Computed values

RPBE gives a single Pd adatom at a close-packed step of Pd(100) (remark: the same calculation in r2SCAN+rVV10 missed its lab check on metal adatoms; the slab's magnetism may be an artefact) an adsorption energy at the step's foot, from the free atom (negative if bound) of -2.839 eV. HISS predicts that Fe$_{\mathrm{Ti}}$ in anatase (titanium dioxide) (total magnetization (μB): 3 for q = +1, 4 for q = 0) (remark: the same atoms are lower as another defect; from an extrapolated curve; such barriers missed their lab check, and real ones can be far lower) has a classical capture barrier from the configuration-coordinate curves (electron capture at charge +1) of 0.93 eV. DFT (r2SCAN) predicts that one impact of a neutral 35 eV Ar atom on reconstructed amorphous Al$_2$O$_3$ with F (normal incidence aimed 1.32 Å from F and 1.45 Å from Al, these being 0.7 Å above and 0.5 Å below the top respectively, slab at 0 K, at F$_{max}$ on the projectile) (remark: not checked against measurements; one trajectory, not a mean; a learned potential made the glass) has a potential energy (relative to the slab at rest and the projectile far away) of 10.70 eV. RPBE at r²SCAN's lattice gives N$_{\mathrm{O}}$–Va$_{\mathrm{O}}$ in C-type scandium oxide (C1-symmetric defect with net charge +1) a bond length N-Sc (the shortest at the defect) of 1.989 Å. r²SCAN+rVV10 predicts that a (001) rs-MgO/rs-ZnO SL (alternating layers 3 and 1 cation planes thick, unstressed, P4/mmm structure, pseudocubic setting with a ≤ b) (remark: not checked against measurements) has a lattice constant a of 4.208 Å, a lattice constant b of 4.208 Å, a lattice constant c of 4.205 Å and a volume per formula unit of 18.62 Å³. ωB97X-D3(BJ) predicts that the product complex of the gas-phase ligand exchange Sc(N(CH3)2)3 + Al(CH3)3 → Sc(N(CH3)2)2(CH3) + Al(N(CH3)2)(CH3)2 (multiplicity: singlet) has a Sc-N distance (bond that the reaction breaks) of 2.18 Å, a Sc-N Mayer bond order (bond that the reaction breaks) of 0.50, a Al-C distance (bond that the reaction breaks) of 4.67 Å, a Al-C Mayer bond order (bond that the reaction breaks) of 0.00, a Sc-C distance (bond that the reaction forms) of 2.21 Å and a Sc-C Mayer bond order (bond that the reaction forms) of 1.05. r²SCAN on HSE06 geometries gives Be$_{\mathrm{C}}$ in 4H-silicon carbide (P6$_3$mc, no. 186) (4H polytype, charge +3, spin 1/2, on the quasi-cubic site of C, about C1 symmetry, nucleus: Si with 3 C at 1.84 to 1.93 Å and 1 Be at 2.37 Å, 3.15 Å from the atom with the most spin) (remark: the isotropic part lacks core polarization) an isotropic ²⁹Si hyperfine coupling a of -66.7 MHz and an axial ²⁹Si hyperfine coupling b (A∥ = a + 2b) of -8.30 MHz. HSE06 on r²SCAN geometries gives cubic SrTiO$_3$ (Pm-3m) doped with Sb on 6.25% of the Ti sites (1.0×10²¹ cm⁻³) (periodically doped with neutral impurities, r2SCAN cell parameters from before doping, excluding SOC) (remark: this method missed its lab check; forms that distort the whole host were lower) an optical effective mass (undoped host with as many electrons in rigid bands) of 0.692 m_e and a unscreened plasma energy (undoped host with as many electrons in rigid bands) of 1.45 eV. LAK on r²SCAN geometries predicts that an O atom (bonded to 3 In; 3.26 Å from the defect) at an O vacancy (charge 0; the missing O was bonded to 2 In and 1 Ga; nearest metals In at 1.7 Å, Ga at 1.8 Å, In at 2.6 Å, Zn at 3.7 Å and Ga at 3.8 Å) in amorphous In-Ga-Zn-O (In:Ga:Zn = 10:1:1) (remark: such values missed their lab check; a learned potential made the glass) has a quadrupole coupling C_Q of ¹⁷O of 5.27 MHz. r²SCAN with a full core hole gives an O atom (neighbours In at 2.12 Å (which has 5 O), In at 2.15 Å (5 O), In at 2.18 Å (6 O), In at 2.36 Å (6 O)) in amorphous In-Ga-Zn-O (In:Ga:Zn = 3:1:1) (pristine, quenched model 5, 1 eV broadening, energies calibrated against the measured ZnO peak) (remark: such values missed their lab check; a learned potential made the glass) an onset of the O K-edge absorption (where the cross-section reaches 0.25 Mb) of 531.54 eV, a centroid of the O K-edge absorption (over 528 to 548 eV) of 538.33 eV, a peak energy of the O K-edge absorption (1st of 3 peaks) of 533.0 eV, a peak energy of the O K-edge absorption (2nd of 3 peaks) of 539.7 eV and a peak energy of the O K-edge absorption (3rd of 3 peaks) of 546.5 eV. RPBE//rev-vdW-DF2 predicts that the reaction AlH3(N(CH3)3)* → AlH3* + N(CH3)3* on Al-terminated Al3Ti(110) precovered with 17.9 Ti per nm² (simulation cell of 1.4 nm² in the surface plane) (remark: the surface itself rearranges; the program warned about an electronic state; further bonds break past the saddle) has an energy of the transition state relative to the gas-phase reactant of -2.72 eV and an energy of the transition state less that on the clean surface, both relative to the gas of -2.55 eV. DFT-PBEsol predicts that one Au adatom at the triangular-microfaceted B step of the Al(111) surface (remark: the same calculation in r2SCAN+rVV10 missed its lab check on metal adatoms) has an adsorption energy at the step's foot, from the free atom (negative if bound) of -4.568 eV. r²SCAN+rVV10 on rev-vdW-DF2 geometries predicts that an ordered monolayer of the thiol C12H26S (R-SH → RS* + ½ H2, R = dodecyl) on bare Re(0001) (remark: not checked against measurements; a small difference, which magnifies errors) has a reaction energy per added molecule (on going from 3.81 to 4.36 per nm², negative if favourable) of -2.6 eV and a reaction energy per added molecule (on going from 4.36 to 5.08 per nm², negative if favourable) of -1.4 eV. DFT-PBEsol gives Mo at the Σ5 (001) twist GB in fcc Ir (1 solute atom per 0.74 nm²) (remark: only its sign in r2SCAN was checked against measurements) a Rice-Wang change in the work of separation per solute atom (negative if embrittling) (solute at its most stable site on either fracture surface) of -0.10 eV. HSE06 on r²SCAN geometries predicts that the recoil ejection of Si(OH) from the surface of Si$_{0.5}$Ge$_{0.5}$(100) surface whose Si–Ge dimers bear OH at Si and H at Ge, zigzagging across the row (kick along the outward surface normal applied to Si(OH) as a unit, 2 Si-Si and 1 Si-Ge surface bonds, Si 2.18 Å beneath the topmost atom, 1.22 nm² supercell, T = 0 K) (remark: not checked against measurements) has a frozen-atom removal energy (to take neutral Si(OH) far away with every atom frozen) of 6.20 eV. rev-vdW-DF2 predicts that the band of the Si-H stretch of SiH bonded to Ge and two Si (one mode per cell) beside the reacting site before the step SiHCl3(g) → SiHCl2* + Cl* (at two bonded surface atoms (bare Ge and bare Ge)) on H-terminated Si(110) (apart from the reaction site) (lateral cell size 1.3 nm²) (remark: not checked against measurements) has an infrared intensity (per cell, field normal to the surface) of 10 km/mol.